{"compound": "reaction Ru(PhEt)(chd)* → Ru(cyclo[CH2CHCHCHCHCH])(PhEt)* + H* on Ru(0001) precovered with 7.5 CO per nm²", "system": "1.59 nm² cell, PhEt: ethylbenzene, chd: 1,3-cyclohexadiene", "method": "harmonic transition-state theory on rev-vdW-DF2", "remark": "this method missed its lab check on clean surfaces' barriers; may be too fast, as any rise to the separated fragments isn't counted", "log10(k1/s⁻¹), forward step, T = 200 °C": 6.9, "log10(k1/s⁻¹), forward step, T = 300 °C": 8.0, "log10(k1/s⁻¹), forward step, T = 400 °C": 8.7}
{"compound": "N replacing O near the interface of SiO₂ on the polar GaN surfaces", "system": "N-face (0001̄) GaN/a-SiO₂ interface 2, site 1.2 Å into the SiO₂, bonded to 2 Si", "method": "TASK", "remark": "one site in one model; shallow levels aren't counted; includes a wider rearrangement of the stack", "stable charge state at the VBM of GaN [e]": 2, "most stable defect charge when the Fermi energy is at the bottom of the GaN conduction band [e]": -1}